r²SCAN + SOC run on tetragonal MgHg₂CdSe₄ (I-42m), hole carriers (remark: The undoped crystal's own electrons and holes change the coefficient by 10 μV/K or more up to 10¹⁸ per cm³ at 600 K and up to 10¹⁹ at 900 K, and the second set's often at heavier doping and lower temperature too. Those values, of which some even have their sign reversed, hang on the gap, and on giving electrons and holes the same relaxation time. r2SCAN usually makes a gap too narrow. HSE06 gives these bands a gap of 1.03 eV) finished: maximum power factor per unit relaxation time (PF/τ) at room temperature = 8.0 ×10¹⁰ W/(m K² s), maximum power factor per unit relaxation time (PF/τ) at 600 K = 29 ×10¹⁰ W/(m K² s), maximum power factor per unit relaxation time (PF/τ) at 900 K = 52 ×10¹⁰ W/(m K² s)
HSE06 + SOC run on CsSH (I4/m), electrons finished: maximum power factor per unit relaxation time (PF/τ) at room temperature = 5.5 ×10¹⁰ W/(m K² s), maximum power factor per unit relaxation time (PF/τ) at 600 K = 19 ×10¹⁰ W/(m K² s), maximum power factor per unit relaxation time (PF/τ) at 900 K = 40 ×10¹⁰ W/(m K² s)
HSE06 + SOC run on monoclinic Li₂Nb₄O₁₁ (C2/m), hole carriers (remark: The holes are so heavy that they may hop rather than move in bands, which the calculation assumes) finished: maximum power factor per unit relaxation time (PF/τ) at room temperature = 8.7 ×10¹⁰ W/(m K² s), maximum power factor per unit relaxation time (PF/τ) at 600 K = 12 ×10¹⁰ W/(m K² s), maximum power factor per unit relaxation time (PF/τ) at 900 K = 15 ×10¹⁰ W/(m K² s)
r²SCAN + SOC run on orthorhombic SrY₂O₄ (Pnma), conduction-band electrons finished: maximum power factor per unit relaxation time (PF/τ) at room temperature = 4.1 ×10¹⁰ W/(m K² s), maximum power factor per unit relaxation time (PF/τ) at 600 K = 12 ×10¹⁰ W/(m K² s), maximum power factor per unit relaxation time (PF/τ) at 900 K = 19 ×10¹⁰ W/(m K² s)
HSE06 + SOC run on tetragonal CuBe₂GaTe₄ (I-42m), hole carriers finished: maximum power factor per unit relaxation time (PF/τ) for Seebeck magnitudes ≥ 100 μV/K at room temperature = 5.1 ×10¹⁰ W/(m K² s), maximum power factor per unit relaxation time (PF/τ) for Seebeck magnitudes ≥ 100 μV/K at 900 K = 35 ×10¹⁰ W/(m K² s)
HSE06 + SOC run on Ba3Hf2O5S2 (I4/mmm), electrons finished: maximum power factor per unit relaxation time (PF/τ) at room temperature = 8.5 ×10¹⁰ W/(m K² s), maximum power factor per unit relaxation time (PF/τ) at 600 K = 21 ×10¹⁰ W/(m K² s), maximum power factor per unit relaxation time (PF/τ) at 900 K = 45 ×10¹⁰ W/(m K² s)
r²SCAN + SOC run on tetragonal Ag₂MgSnTe₄ (I-42m), hole carriers (remark: The undoped crystal's own electrons and holes change the coefficient by 10 μV/K or more up to 10¹⁹ per cm³ at 600 K and up to 10¹⁹ at 900 K, and the second set's often at heavier doping and lower temperature too. Those values, of which some even have their sign reversed, hang on the gap, and on giving electrons and holes the same relaxation time. r2SCAN usually makes a gap too narrow. HSE06 gives these bands a gap of 0.64 eV) finished: maximum power factor per unit relaxation time (PF/τ) at room temperature = 5.7 ×10¹⁰ W/(m K² s), maximum power factor per unit relaxation time (PF/τ) at 600 K = 23 ×10¹⁰ W/(m K² s), maximum power factor per unit relaxation time (PF/τ) at 900 K = 44 ×10¹⁰ W/(m K² s)
HSE06 + SOC run on cubic Ag₂CrO₄ (Fd-3m), conduction-band electrons finished: maximum power factor per unit relaxation time (PF/τ) at room temperature = 31 ×10¹⁰ W/(m K² s), maximum power factor per unit relaxation time (PF/τ) at 600 K = 52 ×10¹⁰ W/(m K² s), maximum power factor per unit relaxation time (PF/τ) at 900 K = 55 ×10¹⁰ W/(m K² s)
r²SCAN + SOC run on Na3RuH7 (P42/mnm), electrons finished: maximum power factor per unit relaxation time (PF/τ) at room temperature = 9.8 ×10¹⁰ W/(m K² s), maximum power factor per unit relaxation time (PF/τ) at 600 K = 21 ×10¹⁰ W/(m K² s), maximum power factor per unit relaxation time (PF/τ) at 900 K = 32 ×10¹⁰ W/(m K² s)
r²SCAN + SOC run on monoclinic Na₃SbO₄ (P2/c), conduction-band electrons finished: maximum power factor per unit relaxation time (PF/τ) at room temperature = 2.6 ×10¹⁰ W/(m K² s), maximum power factor per unit relaxation time (PF/τ) at 600 K = 7.2 ×10¹⁰ W/(m K² s), maximum power factor per unit relaxation time (PF/τ) at 900 K = 13 ×10¹⁰ W/(m K² s)
r²SCAN + SOC run on Ag2SiTe2Se (Cmc21), holes (remark: The undoped crystal's own electrons and holes change the coefficient by 10 μV/K or more up to 10¹⁸ per cm³ at 600 K and up to 10¹⁹ at 900 K, and the second set's often at heavier doping and lower temperature too. Those values hang on the gap, and on giving electrons and holes the same relaxation time. r2SCAN usually makes a gap too narrow. HSE06 gives these bands a gap of 1.03 eV) finished: maximum power factor per unit relaxation time (PF/τ) for Seebeck magnitudes ≥ 100 μV/K at 600 K = 17 ×10¹⁰ W/(m K² s)
HSE06 + SOC run on trigonal Ga₂Al₄O₉ (P-3c1), conduction-band electrons finished: maximum power factor per unit relaxation time (PF/τ) at room temperature = 2.5 ×10¹⁰ W/(m K² s), maximum power factor per unit relaxation time (PF/τ) at 600 K = 7.3 ×10¹⁰ W/(m K² s), maximum power factor per unit relaxation time (PF/τ) at 900 K = 13 ×10¹⁰ W/(m K² s)
HSE06 + SOC run on orthorhombic NaMgF₃ (Cmcm), conduction-band electrons finished: maximum power factor per unit relaxation time (PF/τ) at room temperature = 3.1 ×10¹⁰ W/(m K² s), maximum power factor per unit relaxation time (PF/τ) at 600 K = 8.6 ×10¹⁰ W/(m K² s), maximum power factor per unit relaxation time (PF/τ) at 900 K = 16 ×10¹⁰ W/(m K² s)
r²SCAN + SOC run on triclinic C₆H₃CsN₂O₆ (P-1), conduction-band electrons finished: maximum power factor per unit relaxation time (PF/τ) at room temperature = 7.8 ×10¹⁰ W/(m K² s), maximum power factor per unit relaxation time (PF/τ) at 600 K = 7.5 ×10¹⁰ W/(m K² s), maximum power factor per unit relaxation time (PF/τ) at 900 K = 6.2 ×10¹⁰ W/(m K² s)
HSE06 + SOC run on wurtzite BeS (P63mc), holes finished: maximum power factor per unit relaxation time (PF/τ) for Seebeck magnitudes ≥ 100 μV/K at room temperature = 7.5 ×10¹⁰ W/(m K² s), maximum power factor per unit relaxation time (PF/τ) for Seebeck magnitudes ≥ 100 μV/K at 600 K = 27 ×10¹⁰ W/(m K² s)
HSE06 + SOC run on monoclinic CaZn(SO₄)₂ (C2/m), conduction-band electrons finished: maximum power factor per unit relaxation time (PF/τ) at room temperature = 3.0 ×10¹⁰ W/(m K² s), maximum power factor per unit relaxation time (PF/τ) at 600 K = 8.3 ×10¹⁰ W/(m K² s), maximum power factor per unit relaxation time (PF/τ) at 900 K = 15 ×10¹⁰ W/(m K² s)
HSE06 + SOC run on monoclinic GaVO₄ (C2/m), conduction-band electrons finished: maximum power factor per unit relaxation time (PF/τ) at room temperature = 48 ×10¹⁰ W/(m K² s), maximum power factor per unit relaxation time (PF/τ) at 600 K = 57 ×10¹⁰ W/(m K² s), maximum power factor per unit relaxation time (PF/τ) at 900 K = 54 ×10¹⁰ W/(m K² s)
HSE06 + SOC run on orthorhombic Ag₂HgSI₂ (Cmc2₁), conduction-band electrons finished: maximum power factor per unit relaxation time (PF/τ) at room temperature = 2.1 ×10¹⁰ W/(m K² s), maximum power factor per unit relaxation time (PF/τ) at 600 K = 5.8 ×10¹⁰ W/(m K² s), maximum power factor per unit relaxation time (PF/τ) at 900 K = 10 ×10¹⁰ W/(m K² s)
r²SCAN + SOC run on rhombohedral In₇Te₁₀ (R32), hole carriers (remark: The undoped crystal's own electrons and holes change the coefficient by 10 μV/K or more up to 10¹⁸ per cm³ at 900 K, and the second set's often at heavier doping and lower temperature too. Those values hang on the gap, and on giving electrons and holes the same relaxation time. r2SCAN usually makes a gap too narrow. In the DFT code and without spin-orbit coupling, HSE06 gives these bands a gap of 1.72 eV) finished: maximum power factor per unit relaxation time (PF/τ) at room temperature = 5.1 ×10¹⁰ W/(m K² s), maximum power factor per unit relaxation time (PF/τ) at 600 K = 5.8 ×10¹⁰ W/(m K² s), maximum power factor per unit relaxation time (PF/τ) at 900 K = 5.6 ×10¹⁰ W/(m K² s)
HSE06 + SOC run on orthorhombic TlBr₂ (Pnna), conduction-band electrons finished: maximum power factor per unit relaxation time (PF/τ) at room temperature = 7.5 ×10¹⁰ W/(m K² s), maximum power factor per unit relaxation time (PF/τ) at 600 K = 16 ×10¹⁰ W/(m K² s), maximum power factor per unit relaxation time (PF/τ) at 900 K = 22 ×10¹⁰ W/(m K² s)
HSE06 + SOC run on cubic Mg₆TiO₈ (Fm-3m), conduction-band electrons finished: maximum power factor per unit relaxation time (PF/τ) at room temperature = 27 ×10¹⁰ W/(m K² s), maximum power factor per unit relaxation time (PF/τ) at 600 K = 31 ×10¹⁰ W/(m K² s), maximum power factor per unit relaxation time (PF/τ) at 900 K = 29 ×10¹⁰ W/(m K² s)
r²SCAN + SOC run on tetragonal Zr₃Ni₄Bi₂Sb₂ (I-42m), conduction-band electrons (remark: The undoped crystal's own electrons and holes change the coefficient by 10 μV/K or more up to 10¹⁸ per cm³ at 600 K and up to 10¹⁹ at 900 K, and the second set's often at heavier doping and lower temperature too. Those values hang on the gap, and on giving electrons and holes the same relaxation time. HSE06 gives these bands a gap of 0.59 eV) finished: maximum power factor per unit relaxation time (PF/τ) at room temperature = 13 ×10¹⁰ W/(m K² s), maximum power factor per unit relaxation time (PF/τ) at 600 K = 40 ×10¹⁰ W/(m K² s), maximum power factor per unit relaxation time (PF/τ) at 900 K = 69 ×10¹⁰ W/(m K² s)
r²SCAN + SOC run on tetragonal Ca₄Sb₂Te (I-42d), conduction-band electrons (remark: The undoped crystal's own electrons and holes change the coefficient by 10 μV/K or more up to 10¹⁸ per cm³ at 900 K, and the second set's often at heavier doping and lower temperature too. Those values hang on the gap, and on giving electrons and holes the same relaxation time. r2SCAN usually makes a gap too narrow. HSE06 gives these bands a gap of 1.66 eV) finished: maximum power factor per unit relaxation time (PF/τ) at room temperature = 23 ×10¹⁰ W/(m K² s), maximum power factor per unit relaxation time (PF/τ) at 600 K = 44 ×10¹⁰ W/(m K² s), maximum power factor per unit relaxation time (PF/τ) at 900 K = 53 ×10¹⁰ W/(m K² s)
HSE run on tetragonal PrBi₂O₄Br (P4/mmm), hole carriers finished: maximum power factor per unit relaxation time (PF/τ) for Seebeck magnitudes ≥ 100 μV/K at room temperature = 10 ×10¹⁰ W/(m K² s)